Computed values

crystal; case; theory; remark; result
O-covered Ir(111) (0.25 ML, fcc sites, 2×2); Ti atom (bonded to 4 O, and to O of the surface) of intact adsorbed Ti(OMe)4, areal coverage of 0.98 per square nanometer; RPBE ΔSCF on r²SCAN+rVV10 geometries; "not checked against measurements; a bond of the surface opens; less sure for a transition metal in a compound"; core-level Ti 2p3/2 binding-energy shift (relative to Ti bonded to 4 O in gaseous Ti(OMe)4, after adding the adsorbate-free surface's work function) -1.18 eV
hydroxylated anatase TiO2(001) surface (4.7 terminal OH/nm²); "surface Ti atom (bonded to 5 O, and to N of the adsorbate; 1.6 Å below the adsorbate-free surface's top heavy atom) beside intact adsorbed BuNH2, areal coverage of 0.78 per square nanometer"; r²SCAN ΔSCF on r²SCAN+rVV10 geometries; "the real surface's full reconstruction is left out; at best metastable, as a reacted form is lower; less sure for a transition metal in a compound"; "titanium 2p3/2 core-electron binding energy shift (ΔCEBE) from the same level in the substrate -0.15 eV; Ti 2p3/2 core-level shift excluding final-state screening, relative to the same line of the substrate -0.28 eV; final-state component of the Ti 2p3/2 CLS (referenced to the substrate line) 0.13 eV"
bare C54-phase TiSi2(001); "surface Ti atom (bonded to H and 8 Si, and to C of the adsorbate; level with the adsorbate-free surface's top heavy atom; one of 2 alike) beside intact adsorbed Ti(OiPr)4, areal coverage of 0.64 per square nanometer"; r²SCAN ΔSCF on r²SCAN+rVV10 geometries; "its lab check passed, but had no case like this; the thin slab distorts; the surface is metastable, as it has a lower form"; "titanium 2p3/2 core-electron binding energy shift (ΔCEBE) from the same level in the substrate 0.44 eV; Ti 2p3/2 core-level shift excluding final-state screening, relative to the same line of the substrate 0.82 eV; final-state component of the Ti 2p3/2 CLS (referenced to the substrate line) -0.38 eV"
clean TiN(100) surface; "Ti atom (in Cl2Ti; bonded to 2 Cl, and to N of the surface) of the adsorbed product of the step TiCl3* → TiCl2* + Cl* (earlier: TiCl4 dissociates at its bond to Cl), areal coverage of 0.86 per square nanometer"; r²SCAN ΔSCF on r²SCAN+rVV10 geometries; "its lab check passed, but had no case like this; the product may have lower forms; less sure for a transition metal in a compound"; "titanium 2p3/2 core-electron binding energy shift (ΔCEBE) from the same level in the substrate -0.49 eV; Ti 2p3/2 core-level shift excluding final-state screening, relative to the same line of the substrate -0.55 eV; final-state component of the Ti 2p3/2 CLS (referenced to the substrate line) 0.06 eV"
amorphous SiO2 with 4.1 OH groups/nm²; "Ti atom (in Br2Ti; bonded to 2 Br, and to 2 O of the surface) of the adsorbed product of the step O-H* + O-TiBr3* → (O)2TiBr2* + HBr (earlier: TiBr4 binds at O-H and loses Br as HBr), areal coverage of 0.69 per square nanometer"; r²SCAN ΔSCF on r²SCAN+rVV10 geometries; "not checked against measurements; one small patch, and a learned potential made the glass; the surface is metastable, as it has a lower form; the product may have lower forms; less sure for a transition metal in a compound"; "ΔEB(Ti 2p3/2) relative to Ti bound to 4 Br in TiBr4(g) -0.40 eV; initial-state term of ΔEB(Ti 2p3/2) relative to Ti attached to 4 Br in TiBr4 gas -0.18 eV; final-state contribution to the Ti 2p3/2 core-level shift relative to Ti bonded to 4 Br in gas-phase TiBr4 -0.22 eV"
pristine Rh(111); "Ti atom (in I3Ti; bonded to 3 I, and to 4 Rh of the surface) of reacted TiI4 (split into I3Ti (on Rh) and I (on Rh)), areal coverage of 1.01 per square nanometer"; PBEsol ΔSCF on r²SCAN+rVV10 geometries; "not checked against measurements; other products may be lower; less sure for a transition metal in a compound"; core-level Ti 2p3/2 binding-energy shift (relative to Ti bonded to 4 I in gaseous titanium tetraiodide, after adding the adsorbate-free surface's work function) -3.17 eV